First-principles data

α-alumina, Ga(Al)–La(Al) center, ground-state configuration in each charge state by DFT-r2SCAN (remark: not checked against measurements) -> relaxation volume in charge state 0 21.2 Å³, rate of change of formation energy with (001) in-plane biaxial tensile strain at charge 0 -698 meV/%, dE_f/dε for uniaxial stress ∥ [100] (ε > 0 in tension, q = 0, min. over orientations) -250 meV/%, maximum ∂E_form/∂ε over orientations, uniaxial tension along [100] with lateral relaxation, charge state 0 -244 meV/%
F-43m CdTe containing 4.5×10²⁰ cm⁻³ of Al_Cd defects (3.12% of Cd sites), periodically repeated neutral impurity, at the pure host's r2SCAN+rVV10 lattice constants, SOC not included by HSE06 on r2SCAN geometries (remark: not checked against measurements) -> band velocity at E_F normalised to the undoped value after correction for band folding by the dopant array 0.98, unfolded-band spectral weight at k_F 92 %, aluminum admixture in the band at the Fermi energy 4.6 %, site-projected band weight at the Fermi surface (replaced atom, before doping) 1.4 %